CCHCCHCO/Rh(111) adsorption system
functional: RPBE//rev-vdW-DF2
remark: the same calculation in rev-vdW-DF2 missed its lab check
formation energy (against CH4(g), H2O(g) and H2(g)): 7.71 eV

the reaction CC(O)O* → CO2* + C* on Ru(10-15)
functional: rev-vdW-DF2
remark: this method missed its lab check
activation barrier from the adsorbed reactant: 1.09 eV

TlPt₅Si [P4/mmm, #123], crystal structure from r2SCAN
functional: LAK + Boltzmann transport with a constant mean free path
remark: the same calculation in r2SCAN missed its lab check
ordinary weak-field Hall coefficient at 295 K (negative if electron-like) (field along a): 6.21 ×10⁻¹⁰ m³/C
ordinary weak-field Hall coefficient at 295 K (negative if electron-like) (field along c): 2.35 ×10⁻¹⁰ m³/C
ordinary weak-field Hall coefficient at 295 K (negative if electron-like) (averaged over directions): 4.92 ×10⁻¹⁰ m³/C

Mo [Im-3m], free-standing 2.9 nm thick (110) film, 13 atomic layers, 300 K, current along [001]
functional: PBEsol on rescaled r2SCAN geometries
remark: not checked against measurements
ballistic conductance per width (Fermi level shifted by -0.2 eV): 46.7 G₀/nm
ballistic conductance per width (Fermi level shifted by -0.1 eV): 48.9 G₀/nm
ballistic conductance per width (Fermi level shifted by +0.1 eV): 52.0 G₀/nm
ballistic conductance per width (Fermi level shifted by +0.2 eV): 55.8 G₀/nm

TiN(001)/m-HfO₂(010)/TiN(001) stack with 3.7 extra O atoms per nm², O atom (bonded to 1 Ti at 1.97 Å and 3 Hf at 2.10 to 2.82 Å; 3.1 Å from the defect's centre; 2.1 Å into the monoclinic HfO2(010) from the electrode's outer plane) at an N vacancy (in the electrode's outer plane) in a stack
functional: PBEsol ΔSCF on r2SCAN geometries
remark: atoms' shifts narrowly missed their lab check; one small model of the interface; the oxide's binding energies are probably too high
core-level O 1s binding energy (from the Fermi level, calibrated to one measured line): 530.55 eV

β-Si3N4(0001) with 6.0 NH2 and 6.0 NH per nm², surface N atom (bonded to 2 H and Si, and to Al of the adsorbate; donating an H bond to N; level with the adsorbate-free surface's top heavy atom; one of 2 alike) beside the adsorbed product of the step N-AlMeCl* + NH3 → N-AlCl(NH2)* + CH4 (earlier: AlMe2Cl monomer binds at N-H and loses Me as CH4), coverage 0.67 per nm²
functional: PBEsol ΔSCF on r2SCAN+rVV10 geometries
remark: its lab check passed, but had no case like this; the product may have lower forms
core-level N 1s binding energy (from the vacuum level of the adsorbate-free surface, calibrated to one measured line): 402.67 eV
core-level N 1s binding-energy shift (relative to the substrate's own line): 2.12 eV

the reaction MoH(Cp)* → Mo(Cp)* + H* on Si-terminated hexagonal MoSi2(10-11)
functional: optB88-vdW//rev-vdW-DF2
remark: the same calculation in rev-vdW-DF2 missed its lab check
activation barrier from the adsorbed reactant: 0.74 eV

wurtzite Ga₀.₆₇Sc₀.₃₃N(0001) capacitor with N-terminated WN(0001) electrodes under short-circuit boundary conditions, 8 cation planes thick, ordered alloy with zigzag chains of the rarer cation, NiAs-type WN strained to fit the film, abrupt single-domain model, at the interface that the polarization points away from
functional: r2SCAN+rVV10
remark: not checked against measurements; an electrode reconstructed
areal density of contacts from the film's N to the electrode's N: 7.0 per nm²
shortest length of contacts from the film's N to the electrode's N: 1.42 Å
mean length of contacts from the film's N to the electrode's N: 1.42 Å
areal density of contacts from the film's Sc to the electrode's N: 3.5 per nm²
shortest length of contacts from the film's Sc to the electrode's N: 2.16 Å
mean length of contacts from the film's Sc to the electrode's N: 2.16 Å

gas-phase reaction Zr(iBu)(NMe2)3 → ZrH(NMe2)3 + Me2C=CH2
functional: CCSD(T)//PBE0-D3(BJ)
remark: not checked against measurements
activation enthalpy at 298 K (one step): 121.4 kJ/mol

S-adatom defect on free-standing monolayer GeS in the puckered phase
functional: rev-vdW-DF2
remark: not checked against measurements
binding energy of the free neutral atom to the sheet (positive if bound): 2.82 eV

clean (111) surface of bixbyite In₂O₃, reaction InCl3* + en(g) → InCl3(en)* (en = ethylenediamine) at a top In atom (originally bonded to 5 O), 1.78 nm² surface cell
functional: r2SCAN+rVV10
remark: not checked against measurements; a state may be metastable; the last uptake includes an O atom's return to its site
reaction energy of the ligand's uptake: -2.30 eV

HCOOH(ads) → HCO(ads) + OH(ads) on Cu(111)
functional: rev-vdW-DF2
C-O distance in the transition state (breaking bond): 1.84 Å
magnitude of the transition state's imaginary frequency (rigid slab): 269 cm-1
net Bader charge on the adsorbate in the transition state: -0.72 e
zero-point correction to the forward barrier: -0.09 eV

cyclo[CCCHCHCH]* → CHCHCHCC* on Si-terminated NbSi₂(101̄2)
functional: rev-vdW-DF2
C-C distance in the transition state (breaking bond): 2.32 Å
magnitude of the transition state's imaginary frequency (rigid slab): 328 cm-1
net Bader charge on the adsorbate in the transition state: -2.58 e
zero-point correction to the forward barrier: -0.12 eV

diamond cubic Si [Fd3̄m, #227], N on a lattice site paired with Sn on a lattice site, charge -1, Cs but nearly C3v symmetry, local vibrational mode: the highest of 2
functional: PBEsol at r2SCAN's lattice
harmonic wavenumber (64-site cell, one k-point): 664 cm-1

gaseous tetrakis(isocyanato)silane (Si(NCO)4), Si atom (bonded to 4 N), isolated molecule
functional: HSE06 ΔSCF on r2SCAN+rVV10 geometries
core-level Si 2p3/2 binding energy (from the vacuum level, calibrated to one measured line): 109.89 eV
core-level Si 2p3/2 binding-energy shift (relative to Si bonded to 4 H in gaseous SiH4): 2.79 eV

the gas-phase dissociation InMe(tBu)⁻ → InMe + tBu⁻
functional: ωB97M-V//ωB97X-D3(BJ)
remark: not checked against measurements
dissociation energy at 0 K: 2.14 eV

clean W(110), reaction C2H5O* + H2 → EtOH + H* at a full inhibitor layer of ethanol (bound by EtOH → C2H5O* + ½ H2; 6.7 per nm²), 1.48 nm² periodic slab, gas held at 10 Pa
functional: transition-state theory on r2SCAN+rVV10
remark: this method missed its lab check on layers' densities and losses; a barrierless path may exist; the loss may only thin the layer; the saddle may be that of another motion
log10 of the net rate per site in s⁻¹, ignoring competing reactions (150 °C): -7.4
log10 of the net rate per site in s⁻¹, ignoring competing reactions (250 °C): -3.5
log10 of the net rate per site in s⁻¹, ignoring competing reactions (350 °C): -0.9
log10 of the net rate per site in s⁻¹, ignoring competing reactions (450 °C): 0.2

Pca2_1 ZrO₂:(Y,Ga) with 6.25% Y and 6.25% Ga on the cation sublattice and 3.12% charge-compensating V_O on the O sublattice, zero stress, one Zr₂₈Y₂Ga₂O₆₂ SQS supercell, coherent switching, oxygen moving across the cation planes, Pbcm pathway
functional: PBEsol
remark: the same calculation in r2SCAN+rVV10 missed its lab check; real films switch at far lower fields
intrinsic coercive field from the path's steepest slope (forward): 14.2 MV/cm
intrinsic coercive field from the path's steepest slope (backward): 10.8 MV/cm

melt-quenched amorphous InGaZnO₄ (quench rate 3 K/ps), O atom (of a hydroxyl; neighbours Zn at 1.99 Å (which has 4 O), In at 2.32 Å (6 O); H at 0.962 Å; 0.96 Å from the defect) at interstitial H (charge -1; as a hydroxyl; nearest metals Zn at 2.5 Å, Ga at 2.7 Å, Ga at 2.8 Å, Zn at 2.8 Å and In at 2.9 Å)
functional: r2SCAN ΔSCF
remark: a learned potential made the glass; metals trap two of the electrons, and in HSE06 such forms are almost never as stable as charge +1; without the cell's charged background, about 0.2 eV higher per unit of positive charge
core-level O 1s binding-energy shift (relative to its element's mean in the defect-free film): 0.26 eV

GaN [P6₃mc, #186], substitutional Mg on the Ga site at a pure-screw threading dislocation (b = c), b = [0001], line direction [0001], lowest-energy core found, one defect every 10.4 Å along the line
functional: HSE06 on r2SCAN geometries
remark: not checked against measurements
most stable charge state (at the core, Fermi level at mid-gap): 0.00 e
most stable charge state (in the bulk, Fermi level at mid-gap): -1 e
transition level above the bulk valence band (+1/0, at the core): 1.39 eV
transition level above the bulk valence band (0/-1, at the core): 1.71 eV
transition level above the bulk valence band (0/-1, in the bulk): 0.11 eV

AlCo [Pm3̄m, #221], unsupported 0.8-nm-thick nanosheet with (110) faces, made, slab of 4 atomic layers, ordered F adlayer (8.9 atoms/nm²) on the top surface, 300 K, transport along [001], projected onto atomic spheres
functional: PBEsol
share of the ballistic conductance (on the adsorbed F): 1.2 %
share of the ballistic conductance (layer 1 from the top, Al/Co): 25.0 %
share of the ballistic conductance (layer 2 from the top, Al/Co): 22.1 %
share of the ballistic conductance (layer 3 from the top, Al/Co): 18.4 %
share of the ballistic conductance (layer 4 from the top, Al/Co): 33.3 %

zinc-blende AlSb, P dopant on a Sb site, BTE-RTA at 300 K, neutral defect density of 1e20 cm^-3
functional: HSE06 (partly with r2SCAN force constants) + T-matrix and Boltzmann transport
remark: the same calculation in r2SCAN missed its lab check
phonon frequency (below which 50% of the heat is carried): 1.3 THz
phonon mean free path (below which 50% of the heat is carried): 520 nm

gas-phase dissociation SiCl3(NEt2) → SiCl2(NEt2) + Cl
functional: ωB97M-V//ωB97X-D3(BJ)
remark: not checked against measurements
bond dissociation energy at 0 K: 4.83 eV

non-crystalline SiO₂ with 4.1 surface OH groups per square nanometer, reaction O-H* + Ta(NMe2)5 → O-Ta(NMe2)4* + HNMe2 (Ta(NMe2)5 = pentakis(dimethylamido)tantalum) at a full inhibitor layer of bis(dimethylamino)dimethylsilane (bound by SiMe2(NMe2)2 + H* → SiC4H12N* + C2H7N; 2.1 per nm²), 1.45 nm² periodic slab, gas held at 10 Pa
functional: transition-state theory on HSE06-D3(BJ)//r2SCAN+rVV10
remark: not checked against measurements; an unconfirmed saddle; one patch of a glass that a learned potential made; the slab has a lower form; with estimated vibrations
log10 of the net rate per site in s⁻¹, ignoring competing reactions (150 °C): -14.3
log10 of the net rate per site in s⁻¹, ignoring competing reactions (250 °C): -12.7
log10 of the net rate per site in s⁻¹, ignoring competing reactions (350 °C): -11.6